Calculated properties

bare, unpassivated ($\bar{1}$11) surface of the monoclinic polymorph of ZrO$_2$, surface Zr atom (bonded to 6 O, and to F of the adsorbate; 0.9 Å below the adsorbate-free surface's top heavy atom; one of 3 alike) beside reacted WF6 (split into F5W (on O and Zr) and F (on Zr)), coverage 0.75 per nm² by r2SCAN ΔSCF on r2SCAN+rVV10 geometries (remark: its lab check passed, but had no case like this; other products may be lower; less sure for a transition metal in a compound) -> Zr 3d5/2 binding energy shift relative to the substrate peak 0.27 eV, Zr 3d5/2 CLS in the initial-state approximation, relative to the substrate peak 0.11 eV, Zr 3d5/2 XPS shift due to final-state effects, measured from the substrate's own peak 0.16 eV